PET-OMat-S (machine-learned potential) predicts that a neutral Y vacancy (site 3 of 3) in Y2Se3 (space group C2/m) (30-atom cell, Y-rich) has a formation energy of 7.12 eV.
r2SCAN gives a neutral He interstitial in TaPd5Al (space group P4/mmm) (28-atom cell, from the pure elements) a formation energy of 2.09 eV.
LAK predicts that a neutral Zr-on-Hf antisite defect (next to 5 Hf, 4 Pd and 4 Zr) in ordered Hf1.5Zr0.5Pd (space group #99) (24-site supercell, all Δμ = 0 relative to the elemental phases) (remark: doubtful: it includes the strain energy of another functional's geometry) has a formation energy of 0.10 eV.
LDA predicts that neutral interstitial O in Sc3In3Al2N8 (space group #156) (32-site supercell, all Δμ = 0 relative to the elemental phases) (remark: doubtful: it includes the strain energy of another functional's geometry) has a formation energy of -0.46 eV.
PBEsol gives a neutral Y-on-Au antisite defect (site 2 of 2) in YPtAu2 (space group #119) (36-site supercell, all Δμ = 0 relative to the elemental phases) a formation energy of 0.04 eV.
rev-vdW-DF2 gives a neutral Hg-on-Te antisite (next to 2 Cd and 2 Hg) in Cd4HgS3Te2 (space group Cm) (30-atom cell, from the pure elements) (remark: doubtful: it includes the strain energy of another functional's geometry) a formation energy of 1.34 eV.
PBEsol gives a neutral vacant O site (next to 1 Si) in Zn2Si3O8 (space group #12) (39-site supercell, all Δμ = 0 relative to the elemental phases) a formation energy of 4.04 eV.
TM gives a neutral P vacancy in Pt4InP (space group P4/mmm) (24-atom cell, from the pure elements) (remark: doubtful: it includes the strain energy of another functional's geometry) a formation energy of 3.29 eV.
AM05 predicts that a neutral vacant As site in HfRhAs (space group #62) (24-site supercell, all Δμ = 0 relative to the elemental phases) (remark: doubtful: it includes the strain energy of another functional's geometry) has a formation energy of 3.69 eV.
MS2 predicts that a neutral vacant Ta site in K3ScTa2O9 (space group #164) (30-site supercell, all Δμ = 0 relative to the elemental phases) (remark: doubtful: it includes the strain energy of another functional's geometry) has a formation energy of 17.61 eV.
HSE06+D3(BJ) predicts that neutral interstitial Ca in Ca3Cu2O4Br2 (space group #139) (33-site supercell, all Δμ = 0 relative to the elemental phases) (remark: doubtful: it includes the strain energy of another functional's geometry) has a formation energy of -1.16 eV.
r2SCAN predicts that neutral interstitial N in Hf2GeSb (space group #160) (28-site supercell, all Δμ = 0 relative to the elemental phases) (remark: doubtful) has a formation energy of -0.33 eV.
SevenNet-0 (machine-learned potential) gives a neutral vacant N site (site 2 of 3) in Mg2MnGaN4 (space group #31) (32-site supercell, all Δμ = 0 relative to the elemental phases) a formation energy of 1.36 eV.
r2SCAN predicts that a neutral vacant Y site in Y2ScN3 (space group #36) (36-site supercell, all Δμ = 0 relative to the elemental phases) has a formation energy of 9.64 eV.
AM05 predicts that a neutral Mg-on-Zn antisite defect (site 3 of 3) in MgHgZn3Te5 (space group #8) (30-site supercell, all Δμ = 0 relative to the elemental phases) (remark: doubtful: it includes the strain energy of another functional's geometry) has a formation energy of -0.79 eV.
r2SCAN gives a neutral N interstitial in YPt2Al3 (space group P-3m1) (54-atom cell, from the pure elements) a formation energy of -1.29 eV.